compound	system	functional	remark	mixing enthalpy ΔH_mix with respect to CrBr3 and CrCl3 in the same 2D structure [meV per atom]
ordered CrBr1.5Cl1.5	sheet	PBEsol	doubtful: the cell and its end members may not have kept one structure	3.700